Simulation summary

Q: What does LDA give for a neutral Al-on-Ga antisite in GaAl3O6 (space group R3) (40-atom cell, from the pure elements)?
A: The defect formation enthalpy ΔH_f is -3.08 eV.

Task: estimate the MACE-MPA-0 (machine-learned potential) result for the V_Al^0 defect (next to 8 Al, 2 Ta, 1 Ti and 1 W) in Al18Ta4TiW (space group #65) (48-atom cell, chemical potentials of the pure elements).
Answer: defect formation enthalpy ΔH_f 2.01 eV